Calculated properties

compound & space group & theory & remark & formation energy referenced to the Pm phases of RuNiGeSi and RuNiSnSi [meV atom⁻¹] \\
\hline
Ru2Ni2SnGeSi2 & Pm, no. 6 & DFT-PBE & doubtful: the cell and its end members may not have kept one structure & 51.84 \\